Computed values

one-shot HSE06 on r2SCAN+rVV10 orbitals and geometries gives a free-standing (110) slab of tetragonal (P42/nmc) HfO2 with 6 cation layers (indexed on a 3.6 × 3.6 × 5.2 Å cell, with 1 H2O taken up on each face per 26 Å² cell) (remark: not checked against measurements) a relative energy of the parent bulk polymorph, referenced to bulk monoclinic P21/c of 155.5 meV per cation.